| Compound | Symmetry | Case | Functional | Remark | Result |
|---|---|---|---|---|---|
| polar orthorhombic HfO2 | Pca2_1, no. 29 | ε_biax = +3% in the (001) plane | SCAN | - | hole mass (harmonic mean over directions) 2.187 m_e; energy relative to the unstrained cell 24.62 meV/atom; mean in-plane stress, positive in tension 10.86 GPa |
| GeO6Si2 | C2, no. 5 | +2.4% (001) biaxial strain, out-of-plane dimension fixed | rev-vdW-DF2 | doubtful | hole mass (harmonic mean over directions) 3.272 m_e |
| BaSrZr2O6 | P4/mmm | - | r²SCAN | doubtful | hole mass (harmonic mean over directions) 1.282 m_e |
| KS2Sb | C2/c, no. 15 | - | GGA-PBE | - | hole mass (harmonic mean over directions) 0.974 m_e |
| GaN2Sc | Cm, no. 8 | keeping the GaAlN2 lattice | r²SCAN | doubtful | hole mass (harmonic mean over directions) 1.638 m_e |
| rhombohedral perovskite Br3CsGe | - | [0001]–[11-20] shear strain: +2.25% | DFT-LDA | - | hole mass (harmonic mean over directions) 0.062 m_e |
| Hf2Zr3O10 | R-3m | at 7.5 GPa | GGA-PBE | - | hole mass (harmonic mean over directions) 0.724 m_e |
| Ge2N4Si | I-42d, no. 122 | ε_biax = +2% in the (001) plane | GGA-PBEsol | doubtful | hole mass (harmonic mean over directions) 1.469 m_e |
| O3SrTi | P4mm, no. 99 | - | PBE+SOC | - | hole mass (harmonic mean over directions) 1.106 m_e |
| t-O2Zr | - | uniaxially strained by +3% along [110], zero transverse strain | GLLB-SC | doubtful | hole mass (harmonic mean over directions) 1.831 m_e |
| GeO8Si3 | C2/m, no. 12 | 2 GPa | PBE+D3(BJ) | - | hole mass (harmonic mean over directions) 1.243 m_e |
| H2MoO6Sn | R-3, no. 148 | - | GGA-PBE | - | hole mass (harmonic mean over directions) 1.124 m_e |